DFT results

We ran rev-vdW-DF2 on CH3C(C)CH(ads) → CH3CCH(ads) + C(ads) on mixed-terminated (Al/Co) CoAl(110) and found that its r‡(C–C), breaking bond is 1.84 Å, its abs(ν_imag) at the TS, rigid slab is 371 cm-1, its q_ads(TS), net Bader charge is -2.36 e and its zero-point vibrational energy correction to the forward reaction barrier is -0.03 eV.
We ran RPBE on V2AlC MAX phase (space group P63/mmc) (remark: not checked against measurements) and found that its ballistic-limit conductance per cross-sectional area, current crossing the (0001) plane is 0.343 ×10¹⁵ S/m², its ballistic-limit conductance per cross-sectional area, current crossing the (10-10) plane is 0.703 ×10¹⁵ S/m², its ballistic-limit conductance per cross-sectional area, current crossing the (11-20) plane is 0.698 ×10¹⁵ S/m², its ballistic-limit conductance per cross-sectional area, current crossing the (10-11) plane is 0.695 ×10¹⁵ S/m² and its direction-averaged specific Sharvin conductance is 0.605 ×10¹⁵ S/m².
When a F atom occupying a Se lattice site in alpha-GeSe (space group Pnma) (best-case growth conditions for incorporation, μ_F = -3.34 eV and μ_Se = -0.45 eV with the elemental standard states as zero) is calculated with r2SCAN+rVV10 with HSE06 band edges (remark: not checked against measurements), the E_form at the VBM (q = +1) is 0.76 eV, the E_form at the VBM (q = 0) is 1.79 eV, the E_form at the VBM (q = -1) is 2.41 eV and the formation energy with the Fermi level at midgap is 1.44 eV.
We ran DD-PBE0 on HSE06 geometries on interstitial C in β-Si3N4 (space group P63/m) (charge +1, spin 1/2, about C1 symmetry, nucleus: Si with 4 N at 1.71 to 1.89 Å, 2.74 Å from the atom with the most spin) and found that its Voronoi spin population of the atom is 0.021 electrons.
We ran B2GP-PLYP-D3(BJ)//ωB97X-D3(BJ) on dissociative ionization of gaseous SiCl(OSiH3) by electron impact to give SiCl, rearranged SiH3O⁺ and 2 outgoing electrons (remark: not checked against measurements) and found that its thermodynamic energy threshold E_thr at 0 K is 11.63 eV.
When monoclinic β-Ga2O3 (C2/m) with 4.17% of the Ga atoms replaced by W (1.6×10²¹ cm⁻³) (periodically repeated neutral dopants, site with 6 O neighbors and point symmetry m, r2SCAN lattice constants of the pristine host, no SOC) is calculated with LAK on r2SCAN geometries (remark: the same calculation in HSE06 missed its lab check; dopant states pin the Fermi level, so the carrier count is an estimate), the computed doping-induced band gap change between the host-like band edges is 0.148 eV.
We ran RPBE//rev-vdW-DF2 on the reaction CH3CH2CH3* → CH3CH2CH2* + H* on Al-terminated γ-TiAl(110) (remark: not checked against measurements) and found that its energy of reaction with all species adsorbed separately is 0.39 eV.
When S diffusing interstitially in W (space group Im-3m) (at 1 bar S2, assuming a dilute solution and no compound formation) is calculated with PBEsol + harmonic transition-state theory on rescaled r2SCAN geometries and vibrations (remark: not checked against measurements; the barrier differs much at the rougher settings that chose the path), the log10 P (permeability in atoms/m/s, T = 100 °C) is -52.9, the log10 P (permeability in atoms/m/s, T = 400 °C) is -21.8 and the log10 P (permeability in atoms/m/s, T = 800 °C) is -7.3.
We ran rev-vdW-DF2 on SiF2CH3(ads) → CH3(ads) + SiF2(ads) on NiSi2(111) with Si termination and found that its stretched C-Si bond length in the TS geometry (bond breaking) is 2.15 Å, its abs(ν_imag) at the TS, rigid slab is 239 cm-1, its q_ads(TS), net Bader charge is -0.20 e and its zero-point vibrational energy correction to the forward reaction barrier is -0.04 eV.
When InAs (F-43m) with Te on 3.7% of the As sites (6.6×10²⁰ cm⁻³) (periodic array of neutral dopants, at the undoped r2SCAN+rVV10 lattice, no spin-orbit coupling) is calculated with LAK on r2SCAN geometries (remark: the same calculation in HSE06 missed its lab check), the Burstein–Moss shift of the undoped host at the same electron concentration in the rigid-band approximation is 1.333 eV, the rigid-band conductivity effective mass of the pure host at the same free-electron density is 0.253 m₀ and the bare plasma frequency ω_p of the pristine host under rigid-band n-type doping to the same carrier density is 1.89 eV.
When the surface reaction CH3C_ads → CH2C_ads + H_ads on single-crystal Ni(111) is calculated with rev-vdW-DF2, the stretched C-H bond length in the TS geometry (bond breaking) is 1.57 Å, the abs(ν_imag) at the TS, rigid slab is 985 cm-1, the q_ads(TS), net Bader charge is -0.41 e and the zero-point vibrational energy correction to the forward reaction barrier is -0.14 eV.
When the reaction GaCl3(g) → GaCl2* + Cl* (dissociative adsorption) at two bonded surface atoms (bare Ge and bare Ge) on otherwise H-terminated Ge(110) (1.36 nm² supercell) is calculated with rev-vdW-DF2//r2SCAN+rVV10 (remark: not checked against measurements), the energy change on going from the separated reactants to the product is -1.72 eV.
When the polar o-phase of ZrO2 (Pca2_1) with Sn substituting 6.25% of the cations and 1.56% of the O sites left vacant without charge compensation (zero external stress, random alloy modelled by one Zr30Sn2O63 SQS) is calculated with DFT-PBEsol (remark: not checked against measurements), the direction-averaged clamped-strain static permittivity is 27.0, the direction-averaged optical permittivity is 5.62, the static relative permittivity ε_r along the long axis a at constant strain is 23.0, the static dielectric constant along b at fixed strain is 28.8 and the polar-axis (c) static dielectric constant, strain-clamped is 29.2.
We ran ωB97M-V/C-PCM//B3LYP-D4 on the aqueous cleavage of the Si-N bond of SiF3-N(SiH3)2 (a cluster model of silicon nitride) by H2SO4 (3 further explicit waters, etchant at 1 mol/L, its parts already together, associative path) (remark: this method missed its lab check; ωB97M-V's Si-N barriers are far below those from measured etch rates) and found that its activation free energy at 25 °C (largest rise from the reactants or any earlier minimum) is 50.7 kJ/mol and its log10 k (Eyring, per bond, k in s⁻¹, 25 °C, 1 M preassociated etchant) is 3.9.
When a Mg atom occupying a C lattice site in 4H-SiC (space group P63mc) (4H structure, magnesium relaxes away from the quasi-cubic carbon site to resemble an interstitial next to a vacancy, net charge +4, 1 × 10^20 defects/cm^3, ignoring scattering by free carriers, mean over all directions) is calculated with HSE06 (partly with r2SCAN force constants) + T-matrix and Boltzmann transport (remark: the same calculation in r2SCAN missed its lab check on dopants that give free carriers; from a small supercell, whose images affect the defect strongly; rough, as an atom is too loosely held to be harmonic), the κ_lat at room temperature with the defects modeled as pure mass disorder is 426 W m-1 K-1.
We ran r2SCAN on r2SCAN+rVV10 geometries on a surface O atom (bonded to 2 Ti, and to Hf of the adsorbate; level with the adsorbate-free surface's top heavy atom; one of 2 alike) beside the adsorbed product of the step HfCl3* → HfCl2* + Cl* (earlier: HfCl4 dissociates at its bond to Cl) on bare anatase TiO2(101) (coverage 0.86 per nm²) (remark: the product may have lower forms) and found that its Bader atomic charge q(O) in the electronic ground state is -1.19 e and its final-state Bader charge of O, including the core-hole charge is -0.75 e.
We ran PBEsol on rescaled r2SCAN geometries (VASP) on interstitial Cu at the antiphase boundary on (110) in GaAs (space group F-43m) (after sliding sideways from the ideal structure, charge +1) (remark: not checked against measurements) and found that its defect–fault interaction energy at the energetically preferred fault site, negative if attractive is -0.060 eV.
We ran RPBE on the N-terminated rock-salt TaN(111) / bcc W(110) junction (stack order bottom → top, 5:6 coincidence-lattice match, strained by at most 1%, twist angle 19° between consecutive crystals' close-packed rows) (remark: the same calculation in r2SCAN missed its lab check; an idealized interface) and found that its work of adhesion per unit area for tungsten atop TaN is 1.88 J/m2.
We ran optB88-vdW//rev-vdW-DF2 on RhCl2 adsorbed on Al/Rh-terminated RhAl(110) (remark: the same calculation in rev-vdW-DF2 missed its lab check) and found that its reaction energy of formation from solid rhodium, gaseous HCl and gaseous H2 is -1.78 eV.
We ran transition-state theory on r2SCAN+rVV10 on WCl5 adsorbed on non-crystalline HfO2 with 6.7 surface OH groups per square nanometer (surface cell area 1.19 nm²) (remark: not checked against measurements; includes a rearrangement of the surface; one patch of a glass that a learned potential made) and found that its Arrhenius activation energy for molecular desorption (250 °C) is 2.95 eV, its log₁₀ of the Arrhenius prefactor for desorption of the intact molecule, in s⁻¹, at 250 °C is 18.1, its log10(k_des/s⁻¹) for molecular desorption at 150 °C is -17.0, its log10(k_des/s⁻¹) for molecular desorption at 250 °C is -10.3, its log10(k_des/s⁻¹) for molecular desorption at 350 °C is -5.7 and its log10(k_des/s⁻¹) for molecular desorption at 450 °C is -2.5.
When wurtzite Al0.67Sc0.33N with Ge on 18.8% of the cation sites and compensating vacancies on 6.25% of the cation sites (stress-free, one quasi-random Al20Sc16Ge9N48 cell) is calculated with DFT (r2SCAN) (remark: the same calculation in r2SCAN+rVV10 missed its lab check), the kt2 (electromechanical coupling) is 18.8 %.
We ran HSE06+rVV10 on r2SCAN+rVV10 geometries on one In atom on free-standing monolayer 1H-MoSe2 with a vacancy of one Mo and three of its Se neighbours (cut from the upper face) (remark: not checked against measurements; leaving the opening costs more) and found that its through-layer migration barrier for an atom landing on the upper face, relative to its landing site is 0.30 eV, its E_b(bottom→top) through the sheet, referenced to the landing site is 0.23 eV and its through-sheet diffusion barrier from the deepest site is 0.54 eV.
We ran transition-state theory on rev-vdW-DF2//r2SCAN+rVV10 (no better than guessing on published processes) on the initial uptake of bis(ethylcyclopentadienyl)ruthenium after the inhibitor butylamine (100 Pa; a layer with a one-molecule gap in each cell wherever it stays) on clean Ru(0001) vs. SiOCH modelled as methylated a-SiO2 with 2.8 Si-CH3/nm² and 1.4 OH/nm² (precursor pressure of 10 Pa) (remark: this method missed its lab check on sticking probabilities; first steps on ideal surfaces, not a film's selectivity; one patch of a glass that a learned potential made; the limits are for a further step that takes 1 s or no time; the slab may have a lower form; this approach missed its lab check on selectivity; uptake on Ru(0001) may be too high; uptake on SiOCH may be too high) and found that its lower limit of log_10[R_uptake(Ru(0001))/R_uptake(SiOCH)] at 150 °C is 19.1 and its upper end of the range of log10(rate on Ru(0001) / rate on SiOCH) for uptake at 150 °C is 22.0.
When a (50-52) twin boundary in TaN with the WC structure is calculated with DFT (r2SCAN) (remark: a lower structure may exist), the r_void,max (void center to nearest nucleus) is 2.55 Å.
We ran HSE06 (partly with r2SCAN force constants) + T-matrix and Boltzmann transport on a Cl atom occupying a P lattice site in zinc blende AlP (space group F-43m) (charge state +2, free-carrier scattering neglected, defect concentration 1 × 10²⁰ cm⁻³) (remark: the same calculation in r2SCAN missed its lab check on dopants that give free carriers; the defect's scattering is probably a little low) and found that its 300 K lattice thermal conductivity with phonon MFPs boundary-limited to 20 nm is 11.5 W m-1 K-1, its 300 K lattice thermal conductivity with phonon MFPs boundary-limited to 100 nm is 23.3 W m-1 K-1 and its 300 K lattice thermal conductivity with phonon MFPs boundary-limited to 1000 nm is 36.1 W m-1 K-1.
We ran DFT (r2SCAN) on AlN(01-12) surface (space group P63mc) (structure: wurtzite, slab: 18.3 Å, cut: stepped, surface cell: 6.21 × 7.96 Å, cell angle: 67°, site: N on one of the two faces, depth below the outermost atom: 0.05 Å) (remark: may depend on the slab's thickness) and found that its q_Bader is -2.36 e and its d_min(N-Al) is 1.768 Å.
When a ligand-transfer intermediate in the gas-phase reaction CuI + BH3 → CuH + BH2I (on the singlet surface but off the reaction path, with the old bonds as well as the new) is calculated with PBE0-D3(BJ)//ωB97X-D3(BJ) (remark: not checked against measurements), the ΔH_298 with respect to the isolated reactants is -100.8 kJ/mol.
When an H atom (of a hydroxyl; nearest O at 0.977 and 1.79 Å; its O has In at 2.09 Å (which has 5 O), In at 2.15 Å (6 O)) at an O vacancy holding two H (charge +2; as one H on metal and a hydroxyl; the missing O was bonded to 1 In and 2 Ga; nearest metals Ga at 1.8 Å, In at 2.1 Å, Ga at 2.2 Å, In at 3.3 Å and Ga at 3.6 Å) in amorphous ternary oxide containing indium and gallium in a mole ratio of 1 to 2 is calculated with DFT (r2SCAN) (remark: such values missed their lab check, which had only other elements; a learned potential made the glass; the structure isn't a minimum in HSE06), the electric quadrupole coupling constant C_Q of the ²H nucleus is 0.251 MHz and the EFG tensor asymmetry is 0.09.
We ran DFT (r2SCAN) on non-crystalline In-Hf oxide with In and Hf in a 5:1 molar ratio (remark: a learned potential made the glass; not checked against measurements) and found that its share of In atoms that are 4-coordinate is 0 %, its share of In atoms that are 5-coordinate is 33 %, its share of In atoms that are 6-coordinate is 64 % and its share of In atoms that are 7-coordinate is 3 %.
When a surface Mo atom (bonded to 10 Mo, and to N of the adsorbate; 0.1 Å above the adsorbate-free surface's top heavy atom) beside reacted SiMe3(NMe2) (split into C4H12NSi (on Mo) and CH3 (on Mo)) on clean (110) surface of molybdenum (adsorbed at a surface density of 0.89 × 10¹⁴ per cm²) is calculated with r2SCAN ΔSCF on r2SCAN+rVV10 geometries (remark: its lab check passed, but had no case like this; other products may be lower), the binding energy E_b of the molybdenum 3d5/2 level with respect to the Fermi energy after calibration to one experimental line is 227.78 eV, the XPS chemical shift of Mo 3d5/2 from the substrate component is -0.12 eV, the Mo 3d5/2 initial-state shift vs. the substrate line is 0.02 eV and the relaxation contribution to the Mo 3d5/2 chemical shift with respect to the substrate peak is -0.14 eV.
When the aqueous cleavage of the Hf-O bond of Hf(OH)3-OY(OH)2(H2O) (a cluster model of doped or mixed HfO2) by HCl (pathway with the new ligand coordinating to the metal first, 3 additional explicit waters, preformed etchant complex at 1 mol/L) is calculated with PBE0-D3(BJ)/SMD//B3LYP-D4 (remark: this method missed its lab check; the metal has fewer neighbors than in many solids, so may react far more easily than its film; the metal may hold too few waters; ωB97M-V's barriers on metals are below measured ones; forms with a further bridge, which can be much lower, were left out), the activation free energy at 25 °C (largest rise from the reactants or any earlier minimum) is 61.3 kJ/mol and the log10 k (Eyring, per bond, k in s⁻¹, 25 °C, 1 M preassociated etchant) is 2.1.
We ran r2SCAN+rVV10 on one Ne atom in Si22C22O33H66 model of organosilicate glass (SiCOH) with a methyl-to-silicon ratio of 1 (at the transition state in the bottleneck of one simulation cell, centered 1.87 Å from the nearest atom of the unperturbed glass, shortest contact Ne···H 2.29 Å) (remark: the glass is a bond-switching model; the gas only turns or shifts at the saddle) and found that its highest harmonic frequency of the guest (host atoms fixed) is 120 cm-1 and its 2nd highest harmonic vibrational wavenumber of the guest in the rigid glass is 100 cm-1.